DFT results

At the PBE0-D3(BJ)/SMD//B3LYP-D4 level, hydrolysis of the Si–O bond in the SiO2 cluster model Si(OH)2F-OSiH3 by H2O in aqueous solution (no further explicit waters, etchant at 1 mol/L, associative path) (remark: this method missed its lab check) shows a Gibbs free energy of association of the separated reactants into the reactant complex at 25 °C of 1.7 kJ/mol, a relative Gibbs energy of TS1 (Si-O formation, 25 °C, separated reactants taken as zero) of 43.3 kJ/mol, a free energy ΔG of the reaction intermediate referenced to infinitely separated reactants (adduct, 25 °C) of 41.6 kJ/mol, a G(TS2) − G(separated reactants) for Si–O bond breaking with H transfer at 25 °C of 121.8 kJ/mol and a relative Gibbs energy of the post-reaction complex (25 °C, separated reactants as zero) of 23.4 kJ/mol.
At the ωB97M-V/C-PCM//B3LYP-D4 level, the aqueous cleavage of the Si-O bond of SiF3-OAl(OH)3⁻ (a cluster model of a silicate of Al) by HF with H3O⁺ (3 further explicit waters, etchant at 1 mol/L, its parts already together, associative path) (remark: this method missed its lab check; includes the metal's uptake of water; the metal may hold too few waters; forms with a further bridge, which can be much lower, were left out) shows a Gibbs free energy of association of the separated reactants into the reactant complex at 25 °C of -62.6 kJ/mol, a relative Gibbs energy of TS1 (Si-F formation, 25 °C, separated reactants taken as zero) of -46.4 kJ/mol, a relative Gibbs energy of intermediate 1 (adduct, 25 °C, separated reactants = 0) of -71.6 kJ/mol, a Gibbs energy ΔG of transition state 2 (transfer of hydrogen) relative to the infinitely separated reactants at 25 °C of -37.6 kJ/mol, a free energy of intermediate 2 (an adduct) with respect to the isolated reactants at 25 °C of -49.4 kJ/mol and a free-energy change at 25 °C on going from the isolated reactants to the third transition state (formation of the Si-O bond) of -41.6 kJ/mol.
According to ωB97M-V/C-PCM//B3LYP-D4, the aqueous oxidation of the Si-H bond of Si-H on the dimer of a nine-atom cage cut from Si(100) and capped with H (a cluster model of silicon) by ClO⁻ (3 further explicit waters, etchant at 1 mol/L, multistep oxidation) (remark: this method missed its lab check) has a Gibbs free energy of association of the separated reactants into the reactant complex at 25 °C of 37.1 kJ/mol, a relative Gibbs energy of TS1 (Si-O formation, 25 °C, separated reactants taken as zero) of 44.0 kJ/mol, a free energy ΔG of the reaction intermediate referenced to infinitely separated reactants (adduct, 25 °C) of 41.3 kJ/mol, a Gibbs energy of the second transition state relative to the separated reactants, H–O forms, Si–H breaks and O–Cl breaks, 25 °C of 87.9 kJ/mol and a relative Gibbs energy of the post-reaction complex (25 °C, separated reactants as zero) of -365.5 kJ/mol.
At the ωB97M-V/SMD//B3LYP-D4 level, the Si-Si bond rupture of SiHF-Si under attack by water (with help from H3PO4) in aqueous solution, on an edge of a ten-atom cage of silicon with H caps, as on a (100) face (cluster model) (3 further explicit waters, etchant at 1 mol/L, associative path) (remark: this method missed its lab check) shows a Gibbs free energy of association of the separated reactants into the reactant complex at 25 °C of 21.9 kJ/mol, a G_rel of the Si–O bond-forming, H-transfer transition state TS1 (25 °C, zero at separated reactants) of 78.3 kJ/mol, a relative Gibbs energy of intermediate 1 (adduct, 25 °C, separated reactants = 0) of 63.1 kJ/mol, a ΔG(TS2, Si–Si cleavage) vs. separated reactants at 25 °C of 81.5 kJ/mol, a second-intermediate free energy referenced to the free reactants (bond broken, entering group bonded to the centre, 25 °C) of 76.7 kJ/mol and a Gibbs free energy of TS3 (3 H transfers) relative to the separated reactants at 25 °C of 90.7 kJ/mol.